Simulation summary

When Be3ScN3 (space group #162) is calculated with r2SCAN, the atomic volume is 8 Å^3/atom. When GdCu18In9Ga8O36 (space group #156) is calculated with r2SCAN (remark: the magnetic order is undecided), the largest atomic magnetic moment is 6.81 μ_B, the μ_0M_s is 0.09 T and the energy by which FM order is favored over the best competing order is 0.0 meV per magnetic atom. We ran r2SCAN on CdSb2O6 (space group #136) and found that its net magnetic moment μ is 0.0 μB per atom. We ran r2SCAN on Sc2ZrGa (space group #123) and found that its modulus of rigidity is 50 GPa and its modulus of elasticity is 122 GPa. We ran r2SCAN on TaPd3H (space group #107) and found that its atomic volume is 13 Å^3/atom. We ran r2SCAN on W3ReGa (space group #129) and found that its formation energy per atom is 0.0 eV atom⁻¹. We ran r2SCAN on Cu_i in Zn2GeO4 (zinc orthogermanate) (space group #148) and found that its relaxation volume of one Cu interstitial is 7.6 Å³ and its Cu-induced change in net cell magnetic moment (one atom added) is 0.00 μ_B. We ran r2SCAN on CaAl3SiN5 (space group #4) and found that its modulus of rigidity is 106 GPa and its modulus of elasticity is 268 GPa. We ran r2SCAN on a neutral O vacancy in Sr2TaO4 (space group I4/mmm) and found that its total magnetic moment change ΔM upon vacancy formation is 1.61 μ_B. We ran r2SCAN on Ni3Cu2Al4Ge2 (space group P-3m1) and found that its calculated energy band gap is 0.0 eV. When PtRhO2 (space group #194) is calculated with r2SCAN, the calculated density is 11.51 g/cc, the energy above the lowest-energy combination of other phases is 6 meV per atom, the energy of cohesion is 4.89 eV atom⁻¹ and the total DOS at the Fermi energy is 0.09 per eV per atom. We ran r2SCAN on V4C3Te (space group #194) and found that its largest atomic magnetic moment is 0.48 μ_B, its μ_0M_s is 0.20 T, its absolute DOS spin polarization at E_F is 5 % and its energy by which FM order is favored over the best competing order is 4 meV per magnetic atom.